Simulation summary

HgPdO2 (space group Pmna) by SevenNet-0 (machine-learned potential) (remark: without LO-TO splitting) → highest Γ-point phonon frequency 518 cm⁻¹
tetragonal HgInO2 (mercury indium oxide) (space group P4mm, tetragonal) by GGA-PBEsol (remark: doubtful) → mean Fermi speed 4.522 10⁵ m/s
hexagonal Ge3Si (space group P-6m2, hexagonal), uniaxially strained by -1.5% along [0001] by GFN1-xTB (tight binding) → E_strained − E_unstrained 1.946 meV atom⁻¹, axial stress under uniaxial loading (tensile positive) -1.761 GPa
trigonal Ga4Te3S (space group P3m1, trigonal), ε_biax = -2% in the (0001) plane by PBE0@PBE → calculated band gap Eg 1.64 eV
rhombohedral Ge2Si2C (space group R3m, rhombohedral), ε_biax = -3% in the (0001) plane by GGA-PBEsol → volume 16.2 A^3/atom
β-BaCu2S2, uniaxially strained by +2% along [100] by PBE+D3 → softest optical mode frequency at q = 0 (negative if unstable) 73.62 cm⁻¹
trigonal Hf2SSe3 (space group P3m1, trigonal) by rev-vdW-DF2 → second-order elastic constant C13 10.57 GPa, second-order elastic constant C33 41.97 GPa, second-order elastic constant C44 12.31 GPa
trigonal GeSi3 (space group P3m1, trigonal), uniaxially strained by +0.8% along [0001] by GW (G0W0@PBE) → calculated band gap Eg 0.92 eV
hexagonal AgAl intermetallic (space group P-6m2, hexagonal), ε_biax = +2% in the (0001) plane by GGA-PBEsol → lattice strain perpendicular to the (0001) planes -1.814 %
monoclinic Pt2Ni2GeSi3 (space group Pm, monoclinic) by GGA-PBE → lattice parameter a 5.451 Å, unit-cell edge length b 3.502 Å, c 5.942 Å, density 9.725 g/cm³, average nearest-neighbour interatomic distance 2.350 Å, conventional unit-cell parameter β 90.37 deg
hexagonal GaB5N6 (space group P-62m, hexagonal) by r2SCAN+D3(BJ) → ΔHf -1.09 eV atom⁻¹
BiSbS3, nanosheet by GGA-PBEsol → electron affinity (EA) 5.13 eV